First-principles data

With r2SCAN+rVV10, we obtain for SnNaSb in P6₃mc an interband ε2 (3 eV) of 21 and an interband ε2 (5 eV) of 9.1. Calculations on GaZrMg₂ in P4/mmm with DFT (r2SCAN) yield an interband ε2 (0.5 eV) of 28, an interband ε2 (0.75 eV) of 22, an interband ε2 (1 eV) of 22, an interband ε2 (1.25 eV) of 24, an interband ε2 (1.5 eV) of 21 and an interband ε2 (2 eV) of 15.